Calculated properties

mercuric iodide, 2D sheet
functional: DFT-PBE
ionization energy: 6.2 eV

ordered W₀.₅Mo₀.₅O₃, 2D sheet, +0.75% in-plane biaxial strain
functional: revTPSS
remark: doubtful
ionization energy: 8.2 eV

HfSn₃Se₈, 2D sheet, +1% in-plane biaxial strain
functional: DFT-PBEsol
ionization energy: 5.9 eV

ordered Sn₀.₅Si₀.₅SSe, 2D sheet
functional: DFT-PBEsol
remark: doubtful
ionization energy: 6.1 eV

MnBi2S4, sheet, +0.5% biaxial strain in its plane
functional: DFT-PBEsol
ionization energy: 5.5 eV

gold(I) chloride, 2D sheet
functional: RPBE
ionization energy: 5.8 eV

Bi2S3, sheet
functional: PBE0@PBE
ionization energy: 7.2 eV

CaCdCl₄, 2D sheet, uniaxial strain εyy = -3%, y in-plane and ⊥ shortest lattice vector
functional: RPBE
ionization energy: 8.0 eV

W₂MoSe₆, 2D sheet, at the lattice parameters of W₂MoS₆
functional: DFT-PBEsol
ionization energy: 5.1 eV

GeBi2Se2Te2, sheet
functional: HSE06@PBE
remark: doubtful
ionization energy: 6.2 eV

tin monosulfide, 2D sheet
functional: vdW-DF2
ionization energy: 4.8 eV

MoS2, sheet, on the lattice of MoSe2
functional: DFT-PBE
ionization energy: 5.7 eV